First-principles data

1. Sr₂MnF₆ [Cmce, no. 64], on the lattice of Sr2CuF6: HSE06 hybrid DFT largest on-site spin moment 4.640 Bohr magnetons